DFT results

Q: What does MACE-MPA-0 (machine-learned potential) give for LaYZnAl in Imm2, No. 44?
A: The volume is 25 Å³/atom.

Q: What does LAK give for SrLaAl2Si2 in P-3m1?
A: The volume is 24 Å³/atom.